Computed values

compound & symmetry & system & theory & remark & result \\
\hline
non-crystalline InGaZnO4 & - & reaction In-O + NH3 → In-NH2 + H-O of one molecule with one In-O bond, at one representative 2.19 Å In–O bond, attacked In coordinated by 6 O, leaving O by 4 In at 108°, 112° and 139° to that bond & r2SCAN+rVV10 & a learned potential made the glass; other bonds change too; the attacked bond doesn't fully break & zero-point energy correction to the reaction energy (relative to the free gas and the empty glass) 0.14 eV \\
(101) face of α-cristobalite (SiO2) bearing 4.9 NH2 per square nanometre & - & reaction N-H* + SiH2(NEt2)2 → N-SiH2(NEt2)* + HNEt2 (first ligand exchange), 1.63 nm² supercell & HSE06-D3(BJ)//r2SCAN+rVV10 with a ωB97M-V cluster correction & r2SCAN+rVV10 missed its lab check on barriers; the surface is metastable, as it has a lower form & barrier height ΔE‡ referenced to the adsorbed reactant state 1.50 eV; ΔETS (vs. separated reactants) 0.54 eV; backward barrier from an intermediate 1.57 eV; effective activation barrier E_eff (maximum height of any state above any preceding state, desorption included) 1.50 eV \\
bare Ir(111) surface & - & ordered monolayer of the carboxylic acid C12H25NO2 (R-COOH → RCOO* + ½ H2, R = 11-aminoundecyl) & rev-vdW-DF2 & this kind of calculation missed its lab check & most favourable monolayer density in terms of energy per molecule (of 3.93, 4.49 and 5.24) 4.49 molecules/nm² \\
amorphous mixed oxide of indium, gallium and zinc in the atomic proportions 3:2:1 & - & O atom (bonded to 1 In and 3 Zn; 3.23 Å from the defect) at an O vacancy with one H 6.8 Å away (charge +1; as H on metal; the missing O was bonded to 2 In, 1 Ga and 1 Zn; the metals nearest to the vacant site are Zn at 1.9 Å, In at 1.9 Å, Ga at 2.3 Å, In at 2.5 Å and In at 3.4 Å) & HSE06 on r2SCAN geometries & such values missed their lab check; a learned potential made the glass; includes a lasting rearrangement of the glass & oxygen-17 quadrupolar coupling C_Q -2.88 MHz \\
amorphous oxide of Ga and Zn in the atomic ratio 2:1 & - & O atom (bonded to 3 Ga and 1 Zn; 3.71 Å from the defect) at an O vacancy with one H 3.5 Å away (charge -1; as H on metal; the missing O was bonded to 2 Ga and 1 Zn; the metals nearest to the vacant site are Ga at 1.3 Å, Ga at 1.8 Å, Zn at 2.1 Å, Ga at 3.2 Å and Ga at 3.5 Å) & LAK on r2SCAN geometries & such values missed their lab check; a learned potential made the glass; metals trap two of the electrons & oxygen-17 quadrupolar coupling C_Q 3.26 MHz \\
elementary step *SiI3CH3 → *SiI2CH3 + *I on tetragonal-phase MoSi2(110) with mixed Mo/Si termination & - & - & RPBE//rev-vdW-DF2 & not checked against measurements & reaction energy at infinite separation of the adsorbed species -0.74 eV \\
HfZrO4 & Pc & Sb on Hf's site, net spin 0 μB at charge -3 and 1 μB at charge -4, in a metastable form at charge -4 & r2SCAN & one charge is never the lowest (negative U); the same atoms are lower as another defect; one charge would lose its carrier to a band; the host also self-traps holes; such values missed their lab check & emission FWHM at 0 K for hole capture in charge state -4 0.51 eV \\
bare Ru(0001) & - & surface Ru atom (bonded to 9 Ru, and to 2 C of the adsorbate; 0.1 Å above the adsorbate-free surface's top heavy atom) beside intact adsorbed Ru(acac)3, coverage 0.63 per nm² & RPBE ΔSCF on r2SCAN+rVV10 geometries & its lab check passed, but had no case like this; partly dissociated, with a bond stretched by over 18% & Ru 3d5/2 core-level binding energy (CLBE, Fermi-level reference, aligned to one measured peak) 279.67 eV; EB(Ru 3d5/2) − EB(substrate Ru 3d5/2) -0.32 eV \\